{"formula": "NiO", "sg": "Fm-3m", "case": "u: 7.0, double counting: fixed, kelvin: 1200", "experiment": "NiO (rock-salt, Fm-3m): band gap = 4.0 eV (approximate, gap for the d states)", "xc": "PBEsol+DMFT at 1200 K with U = 7 eV, no U on the anions and a fixed double counting, paramagnetic", "DMFT spectral gap in the paramagnetic state [eV]": 0.8, "max. long-lived local moment m_z (DMFT, PM phase) [Bohr magnetons]": 1.6, "max. local √⟨m_z²⟩ (DMFT) [Bohr magnetons]": 1.67}